Calculated properties

Calculations on the gas-phase dissociative ionization e⁻ + AlHMe2 → AlHMe + CH3⁺ + 2 e⁻ with ωB97M-V//ωB97X-D3(BJ) (remark: not checked against measurements) yield a thermochemical threshold at 0 K of 13.36 eV.
Calculations on the gas-phase dissociative ionization e⁻ + ReO3(OMe) → ReO2(OMe) + O⁺ + 2 e⁻ with B2GP-PLYP-D3(BJ)//ωB97X-D3(BJ) (remark: not checked against measurements) yield a thermochemical threshold at 0 K of 19.72 eV.
With CCSD(T)//ωB97X-D3(BJ), we obtain for gas-phase negative ion formation via e⁻ + CH$_{2}$FBr → CHFBr⁻ + H (remark: not checked against measurements) a thermochemical threshold at 0 K of 2.84 eV.
With ωB97M-V//ωB97X-D3(BJ), we obtain for dissociative electron attachment to gas-phase Si(CF$_{3}$)Cl$_{2}$ producing SiCl$_{2}$⁻ and CF$_{3}$ (remark: not checked against measurements) a thermochemical threshold at 0 K of 0.54 eV.
Calculations on the gas-phase ion-pair formation e⁻ + SiH(NEt2) → SiH⁻ + NEt2⁺ (rearranged) + e⁻ with PBE0-D3(BJ)//ωB97X-D3(BJ) (remark: not checked against measurements) yield a thermochemical threshold at 0 K of 7.71 eV.
With CCSD(T)//ωB97X-D3(BJ), we obtain for the negative-ion formation pathway Au(OH) + e⁻ → OH⁻ + Au in the gas phase (remark: not checked against measurements) a thermochemical threshold at 0 K of 0.60 eV.
Calculations on the gas-phase dissociative electron attachment e⁻ + SnH2(iPr) → SnH(iPr)⁻ + H with ωB97M-V//ωB97X-D3(BJ) (remark: not checked against measurements) yield a thermochemical threshold at 0 K of 1.02 eV.
With r2SCAN-D4//ωB97X-D3(BJ), we obtain for the gas-phase EI fragmentation pathway YCl$_{3}$(NH$_{3}$) + e⁻ → YCl$_{2}$(NH$_{3}$) + Cl⁺ + 2e⁻ (remark: not checked against measurements) a thermochemical threshold at 0 K of 18.67 eV.